HISS gives oxygen interstitial (O_i) in a-InGaZnO4 quenched at a rate of 270 K/ps (at a site where it rests at charge 0 as a peroxide ion, with O bonded to Ga at 2.10 Å, In at 2.19 Å, Ga at 2.28 Å, and O bonded to In at 2.22 Å, In at 2.24 Å) (remark: a learned potential made the glass; not checked against measurements, and a related check on crystals missed; one site in one model; includes a lasting rearrangement of the glass) a transition level ε(2-/0) measured down from the CBM of 1.53 eV and a transition level ε(2-/0) measured from the VBM of 1.97 eV.